Calculated properties

Ru (#194), cleavage along a (0001) plane doped with Al at Ru sites, 15.79 Al atoms/nm² (1 per primitive in-plane cell), charge-neutral supercell, cleaved between atomic layers 2.13 Å apart / r2SCAN / traction (at a rigid opening of 2.2 Å) 4.83 GPa